r2SCAN+rVV10 gives the etch step (*Si)2(*SiCl)SiCl + HF(g) → (*Si)2SiClF + *SiHCl (HF breaking the Si-Si dimer bond) on Si(100)-(2×1):Cl with one Cl per dimer atom (1.18 nm² cell) a change in outward dipole moment per cell from the initial surface to the transition state of 0.04 e Å, a Hirshfeld partial charge on the reacting fluorine in the transition state of -0.07 e, a Hirshfeld partial charge on the reacting hydrogen in the transition state of 0.08 e and a change in the slab's outward dipole per simulation cell from the unreacted surface to the products before desorption of -0.03 e Å.
LDA gives In-doped, O-deficient anatase TiO2 (2 In_Ti + 1 V_O in 24 f.u.) (lowest arrangement found, stress-free, space group Pmm2, the ideal anatase cell's axes a ≤ b) (remark: the same calculation in r2SCAN+rVV10 missed its lab check) a soft-mode wavenumber along a of 114 cm⁻¹, a b-axis soft-mode frequency of 252 cm⁻¹, a soft TO mode frequency for E ∥ c of 312 cm⁻¹, a soft-mode fraction of the ionic dielectric constant along a of 0.21, a ratio of the soft-mode dielectric strength to the ionic permittivity along b of 0.45 and a soft-mode fraction of the ionic dielectric tensor component ε_ion,cc of 0.12.
r2SCAN+rVV10 predicts that the 180° domain wall parallel to (31-40) in CuBr (wurtzite, P6_3mc) (an IDB* with a kink every 3½ cells, whose step moves those kinks, at -3% biaxial strain across the polar axis) (remark: not checked against measurements; small changes of the gap are unreliable) has a theoretical energy gap (of a single domain, on the supercell's k-mesh) of 0.95 eV, a theoretical energy gap (with the walls, on the supercell's k-mesh) of 0.82 eV, a valence band edge relative to the single-domain value of 0.05 eV and a change in conduction band minimum from the single-domain value of -0.08 eV.
scalar-relativistic Hartree-Fock predicts that a two-atom system of uncharged He and Os in free space (lowest electronic state found, relative to the separate atoms) (remark: not checked against measurements) has an interaction energy at a separation of 0.35 Å of 689.6 eV, an interaction energy at a separation of 0.4 Å of 487.7 eV, an interaction energy at a separation of 0.45 Å of 351.3 eV and an interaction energy at a separation of 0.5 Å of 257.0 eV.
r2SCAN-D4//PBE0-D3(BJ) gives the gas-phase reaction SiF3(OAc) → SiF3 + OAc (remark: not checked against measurements) a reaction enthalpy for bond cleavage at 298 K of 476.8 kJ/mol.
r2SCAN+SOC + Boltzmann transport with a constant mean free path predicts that ReNbSi (Ima2, no. 46) (r2SCAN structure, axes c < a < b) (remark: the same calculation in r2SCAN missed its lab check; the mean Hall coefficient's sign depends on the scattering that is assumed) has an initial slope dρ_H/dB of the ordinary Hall resistivity for B ∥ a at 295 K (negative if electron-like) of 11.5 ×10⁻¹⁰ m³/C, an initial slope dρ_H/dB of the ordinary Hall resistivity for B ∥ b at 295 K (negative if electron-like) of -4.60 ×10⁻¹⁰ m³/C, a low-field ordinary Hall coeff. (295 K, B ∥ c, n-type negative) of 1.74 ×10⁻¹⁰ m³/C and an orientationally averaged weak-field ordinary Hall coefficient at 295 K of 2.89 ×10⁻¹⁰ m³/C.
HSE06 on r2SCAN geometries predicts that an O atom (bonded to 2 In, 1 Ga and 1 Zn; to 2 In and 1 Zn without the defect; 2.56 Å from the defect) at an O vacancy holding one H (charge -1; as H on metal; the missing O was bonded to 2 In and 1 Ga; nearest metals Ga at 1.7 Å, In at 2.1 Å, Zn at 2.7 Å, In at 3.4 Å and Zn at 3.5 Å) in amorphous phase of In-Ga-Zn-O with 4:2:3 cation stoichiometry (remark: such values missed their lab check; a learned potential made the glass; it may ionize in a larger cell; metals trap two of the electrons, and in HSE06 such forms are almost never as stable as charge +1; includes a lasting rearrangement of the glass) has a ¹⁷O NMR quadrupolar coupling parameter C_Q of -3.07 MHz.
r2SCAN+rVV10 predicts that initially bare amorphous HfO2, after adsorbing 10.0 HBr per nm² (1.20 nm² cell) (remark: a rebuilt layer, which a real surface needn't reach; from a provisional projection; one patch of a glass that a learned potential made) has an average O-Hf back-bond ICOHP before surface modification (bonds that stay intact, surface O that receives 1 added H) of -5.48 eV and a final-state average ICOHP of the unbroken back bonds to Hf of surface O atoms having 1 added H neighbors of -3.62 eV.
HSE06 gives P42/nmc-phase Hf0.5Zr0.5O2 with 3.12% Y and 3.12% Sc cation substitution, compensated by vacancies on 1.56% of the O sites (stress-free, one quasi-random Hf15Zr15YScO63 cell) (remark: not checked against measurements) a theoretical energy gap (counting any defect levels) of 5.73 eV.
DD-PBE0 + transition-state theory with r2SCAN prefactors predicts that H interstitial defect in a low-density amorphous InGaZnO4 network (5.24 g cm⁻³) (168-atom sample no. 5) (remark: a learned potential made the glass; the activation energy is too high, to judge by measurements) has a lg(D / cm² s⁻¹) at 100 °C for q = +1 of -16.9, a lg(D / cm² s⁻¹) at 200 °C for q = +1 of -13.6, a lg(D / cm² s⁻¹) at 300 °C for q = +1 of -11.6 and a lg(D / cm² s⁻¹) at 400 °C for q = +1 of -10.1.
ωB97X-D3(BJ) gives the gas-phase reaction HfCpCl3 + Si(NH2)4 → Hf(NH2)CpCl2 + SiCl(NH2)3 (second reactant: a molecular model of an amino group; surface modeled: silicon nitride) a distance between the Hf and Cl atoms of the reacting bond in the first reactant of 2.35 Å, a BO_Mayer(Hf–Cl) of the reacting bond in reactant 1 of 1.10, a q(Hf) (Hirshfeld, reactant 1) of 0.56 e, a R_Si–N (reacting bond in reactant 2) of 1.72 Å, a Mayer bond order in reactant 2 of the Si–N bond involved in the reaction of 1.18 and a net atomic charge of Si in the second reactant from Hirshfeld analysis of 0.46 e.
scalar-relativistic PBE0 predicts that a two-atom system of uncharged Ba and Os in free space (lowest electronic state found, relative to the separate atoms) (remark: not checked against measurements; lacks spin-orbit coupling, which matters here) has an interaction energy at a separation of 1.2 Å of 127.0 eV, an interaction energy at a separation of 1.3 Å of 78.99 eV, an interaction energy at a separation of 1.4 Å of 48.56 eV, an interaction energy at a separation of 1.5 Å of 29.13 eV, an interaction energy at a separation of 1.6 Å of 16.71 eV and an interaction energy at a separation of 1.8 Å of 4.064 eV.
r²SCAN predicts that Ta (Im-3m, no. 229) (in tension along [211], other stresses relaxed) (remark: not checked against measurements; the crystal gives way abruptly) has an engineering strain at the peak of the tensile stress–strain curve of 16.2 %.
LAK on r2SCAN geometries gives an In atom (bonded to 5 O; 3.29 Å from the defect) at an O vacancy holding two H (charge +2; as one H on metal and a hydroxyl; the missing O was bonded to 3 In and 1 Zn; nearest metals Zn at 1.8 Å, In at 2.1 Å, In at 2.4 Å, In at 2.4 Å and Ga at 3.8 Å) in amorphous phase of In-Ga-Zn-O with 2:1:1 cation stoichiometry (remark: such values missed their lab check, which had only other elements; a learned potential made the glass) a ¹¹⁵In NQCC (C_Q) of 121 MHz.
RPBE//rev-vdW-DF2 gives the surface reaction CH3CH2CH2* → CH3CHCH2* + H* on the Al-terminated γ-TiAl(110) surface an activation energy from the adsorbed reactant of 1.21 eV.
PBE0-D3(BJ) gives gaseous Ge(tBu)4 a molecular dipole of 0.00 D, a highest occupied molecular orbital eigenvalue, ε_HOMO of -6.95 eV, a theoretical HOMO–LUMO gap of 6.74 eV, an E_ZPVE of 1285.3 kJ/mol, a molar entropy under standard conditions of pressure, 298 K of 621 J/(mol K) and a calculated harmonic wavenumber of the strongest IR absorption band of 3019 cm⁻¹.
r²SCAN gives an In atom (bonded to 6 O at 2.13 to 2.49 Å) in amorphous phase of In-Ga-Zn-O with 3:1:2 cation stoichiometry (defect-free, quenched sample 3) (remark: such values missed their lab check, which had only other elements; a learned potential made the glass) a ¹¹⁵In NQCC (C_Q) of 203 MHz and an EFG tensor asymmetry of 0.87.
PBE0-D3(BJ)//ωB97X-D3(BJ) predicts that the gas-phase dissociative ionization e⁻ + GaMe2(OSiH3) → GaMe(OSiH3) + CH3⁺ + 2 e⁻ (remark: not checked against measurements) has a thermochemical threshold at 0 K of 13.08 eV.
HSE06 band edges on the r2SCAN+rVV10 line-up gives an MFM capacitor of tetragonal (P4mm) KNbO3 (001) with its TiC(001) top and bottom electrodes shorted (16 cation planes thick, ending in NbO2 below and KO above, rock-salt TiC strained to fit the film, abrupt single-domain model, polarized toward the top interface) (remark: this method missed its lab check; the electrode is strained by up to 8.1%; sensitive to the k-mesh; carriers spilled into the film in r2SCAN+rVV10, so barriers and fields reflect a pinned band edge, not the interface) an E_C − E_F at the interface that the polarisation points away from of 0.32 eV, an electron Schottky barrier height with polarization pointing toward the interface of -0.30 eV, a Φ_p (P pointing away from the interface) of 2.59 eV and a hole injection barrier at the electrode to which the polarization points of 3.20 eV.
RPBE//rev-vdW-DF2 gives Cp adsorbed on Al/Ni-terminated NiAl(110) precovered with 0.6 Ni(Cp) per nm² (1.64 nm² cell) (remark: the same calculation in rev-vdW-DF2 missed its lab check on clean surfaces) a ΔE_form (ref. CH4(g) and H2(g)) of 7.25 eV.
PBEsol + Boltzmann transport with a constant relaxation time gives SnNi2Zr2 (P4/mbm, no. 127) (r2SCAN structure) (remark: the same calculation in r2SCAN missed its lab check on Hall coefficients for a constant mean free path; the mean Hall coefficient's sign depends on the scattering that is assumed; so anisotropic that a polycrystal's value can lie far from the mean) an initial slope dρ_H/dB of the ordinary Hall resistivity for B ∥ a at 295 K (negative if electron-like) of 1.05 ×10⁻¹⁰ m³/C, a low-field ordinary Hall coeff. (295 K, B ∥ c, n-type negative) of -3.85 ×10⁻¹⁰ m³/C and an orientationally averaged weak-field ordinary Hall coefficient at 295 K of -0.586 ×10⁻¹⁰ m³/C.
harmonic transition-state theory on r2SCAN+rVV10//rev-vdW-DF2 gives WOI3(a) → WI3(a) + O(a) on the Si-terminated (112) face of the tetragonal polymorph of WSi2 (remark: the same calculation in rev-vdW-DF2 missed its lab check on barriers; the surface itself rearranges; the saddle has no imaginary mode on a rigid slab) a log10(k_1/s⁻¹), forward step, T = 200 °C of 10.3, a log10(k_1/s⁻¹), forward step, T = 300 °C of 10.7, a log10(k_1/s⁻¹), forward step, T = 400 °C of 11.0 and a log10 of the reverse reaction rate per site in s⁻¹ at unit coverages and 300 °C of 1.4.
r2SCAN+rVV10+SOC gives W-for-N substitution in a suspended h-BN monolayer (remark: such values missed their lab check) a transition level ε(0/+) measured from the VBM of 0.29 eV, an ε(+1/0) − E_vac of -5.75 eV, a transition level ε(−/0) measured from the VBM of 3.50 eV and an ε(0/-1) − E_vac of -2.55 eV.
PBEsol (partly with r2SCAN force constants) + T-matrix and Boltzmann transport gives a Sb atom occupying a Sn lattice site in rutile SnO2 (charge +1, no free-carrier scattering, averaged over directions) (remark: the same calculation in r2SCAN missed its lab check on dopants that give free carriers; the defect's scattering is probably a little low) a number density of defects degrading the 300 K lattice thermal conductivity by 10% of 2.8e+20 per cm³.
r2SCAN+rVV10 gives one Mo atom on free-standing pristine monolayer 1T-ZrS2 (where it lands) (remark: this method missed its lab check) an atom–sheet distance, measured from the sheet's mid-plane of 2.19 Å.
LDA gives a perovskite-type SrTiO3/BaTiO3 superlattice with (001) interfaces (3 and 1 cation planes in turn, stress-free) (remark: not checked against measurements) a relative energy ΔE referenced to 0.75 perovskite SrTiO3 and 0.25 perovskite BaTiO3 of 13.3 meV per formula unit.
RPBE on rescaled r2SCAN geometries predicts that a freestanding [2-1-10]-oriented nanowire, 0.48 nm in diameter, of NbSi2 (P6_222, no. 180) (6 atoms per repeat, as Nb2Si4) (remark: partly reconstructed from the ideal cut) has a N(E_F) (with broadening, E_F within the gap) of 0.103 states/(eV atom).
ωB97M-V//ωB97X-D3(BJ) gives gaseous RuMe3⁺ (cation of: trimethylruthenium) a spin multiplicity of the lowest electronic state of 3.
r2SCAN+rVV10 predicts that single-atom Hf on a suspended graphene sheet with a 4O-substituted divacancy rim (remark: not checked against measurements; leaving the opening costs more) has a through-plane migration barrier across the sheet from the landing site of 1.50 eV.
r2SCAN+rVV10 predicts that a free-standing (100) film of 2 cation layers cut from body-centred tetragonal (P42/mnm) ZnO (indexed on a 5.5 × 5.5 × 3.3 Å cell, bare) (remark: not checked against measurements) has an average bond length in cation layer 1 from the surface (averaged over both surfaces) of 1.891 Å.
ωB97X-D3(BJ) gives gaseous IrH2F (name: fluorodihydridoiridium) a harmonic wavenumber of normal mode 1 of 6 in order of increasing frequency of 481 cm⁻¹, a harmonic wavenumber of normal mode 2 of 6 in order of increasing frequency of 520 cm⁻¹, a harmonic wavenumber of normal mode 3 of 6 in order of increasing frequency of 686 cm⁻¹, a harmonic wavenumber of normal mode 4 of 6 in order of increasing frequency of 799 cm⁻¹, a harmonic wavenumber of normal mode 5 of 6 in order of increasing frequency of 2443 cm⁻¹ and a harmonic wavenumber of normal mode 6 of 6 in order of increasing frequency of 2482 cm⁻¹.
r2SCAN+SOC + Boltzmann transport with a constant mean free path gives CaZnGe (P63/mmc) (r2SCAN structure) (remark: the same calculation in r2SCAN missed its lab check; the mean Hall coefficient's sign depends on the scattering that is assumed) an initial slope dρ_H/dB of the ordinary Hall resistivity for B ∥ a at 295 K (negative if electron-like) of -113 ×10⁻¹⁰ m³/C, a low-field ordinary Hall coeff. (295 K, B ∥ c, n-type negative) of 94.5 ×10⁻¹⁰ m³/C and an orientationally averaged weak-field ordinary Hall coefficient at 295 K of -43.5 ×10⁻¹⁰ m³/C.